## TlLa4Se3 (space group I4/mmm)
r2SCAN meta-GGA results
density: 6.82 g/cm³
energy above the convex hull of competing phases: -7 meV atom⁻¹
cohesive energy: 5.01 eV atom⁻¹
total DOS at the Fermi energy: 0.36 per eV per atom

## Au2La3N (space group Cmcm, no. 63)
DFT (PBEsol) results
density: 9.08 g/cm³
energy above the convex hull of competing phases: 35 meV atom⁻¹
total DOS at the Fermi energy: 0.61 per eV per atom

## Al2GaINa4O12Si3 (space group Cc, no. 9)
r2SCAN meta-GGA results
density: 2.79 g/cm³
energy above the convex hull of competing phases: 0 meV atom⁻¹
cohesive energy: 5.50 eV atom⁻¹

## wurtzite TeZn (space group P63mc, no. 186)
r2SCAN+rVV10 results
density: 5.70 g/cm³
energy above the convex hull of competing phases: 6 meV atom⁻¹
cohesive energy: 2.62 eV atom⁻¹
lab value: TeZn (F-43m): cohesive energy = 109 kcal/mol; TeZn (cubic, F-43m): density = 5.636 g/cm³ (single crystal, 298 K)

## CaLiP (space group Pnma, no. 62)
r2SCAN meta-GGA results
density: 2.27 g/cm³
energy above the convex hull of competing phases: -80 meV atom⁻¹
cohesive energy: 3.55 eV atom⁻¹

## Cu4MnSe4 (space group P-43m, no. 215)
r2SCAN meta-GGA results
density: 5.94 g/cm³
energy above the convex hull of competing phases: 23 meV atom⁻¹
cohesive energy: 3.55 eV atom⁻¹
total DOS at the Fermi energy: 0.38 per eV per atom

## Mg7Nd2 (space group R-3m, no. 166)
r2SCAN+rVV10 results
density: 3.25 g/cm³
energy above the convex hull of competing phases: 59 meV atom⁻¹
total DOS at the Fermi energy: 0.80 per eV per atom

## Ga2MgN4Si (space group I-42m, no. 121)
r2SCAN+rVV10 results
density: 4.72 g/cm³
energy above the convex hull of competing phases: 29 meV atom⁻¹
cohesive energy: 5.02 eV atom⁻¹

## AsIn3P2 (space group Imm2, no. 44)
r2SCAN meta-GGA results
density: 5.00 g/cm³
energy above the convex hull of competing phases: 3 meV atom⁻¹
cohesive energy: 3.18 eV atom⁻¹

## Ge3Rh2Sc3 (space group Cmcm, no. 63)
r2SCAN meta-GGA results
density: 6.61 g/cm³
energy above the convex hull of competing phases: 30 meV atom⁻¹
cohesive energy: 5.31 eV atom⁻¹
total DOS at the Fermi energy: 0.46 per eV per atom

## GaLaTe2 (space group P21/m, no. 11)
r2SCAN meta-GGA results
density: 6.43 g/cm³
energy above the convex hull of competing phases: 39 meV atom⁻¹
cohesive energy: 4.08 eV atom⁻¹

## sulvanite-type Cu3NbSe4
r2SCAN+rVV10 results
density: 5.63 g/cm³
energy above the convex hull of competing phases: -72 meV atom⁻¹
cohesive energy: 4.32 eV atom⁻¹

## τ-Al3B6Co20
r2SCAN meta-GGA results
density: 7.83 g/cm³
energy above the convex hull of competing phases: 34 meV atom⁻¹
cohesive energy: 5.11 eV atom⁻¹
total DOS at the Fermi energy: 0.86 per eV per atom

## Cd2CuInS4 (space group I-42m, no. 121)
r2SCAN+rVV10 results
density: 4.82 g/cm³
energy above the convex hull of competing phases: 10 meV atom⁻¹
cohesive energy: 3.42 eV atom⁻¹

## Mg4Ni (space group I4/m)
r2SCAN+rVV10 results
density: 2.81 g/cm³
energy above the convex hull of competing phases: 22 meV atom⁻¹
cohesive energy: 2.47 eV atom⁻¹
total DOS at the Fermi energy: 0.33 per eV per atom

## KCdScTe3 (space group Cmcm)
r2SCAN+rVV10 results
density: 5.03 g/cm³
energy above the convex hull of competing phases: 39 meV atom⁻¹
cohesive energy: 3.45 eV atom⁻¹